First-principles data

At the HSE06+D3 level, monoclinic HgCdZn(SH)S2Cl [P21/m] shows a calculated least direct gap of 2.47 eV, a calculated band gap with spin-orbit coupling of 2.46 eV, a density of 4.88 g/cm³ and an energy above competing phases of 43 meV/atom.

According to r2SCAN+rVV10, SrPbMo2O8 [I-4] has a volume of 14.5 Å³ per atom.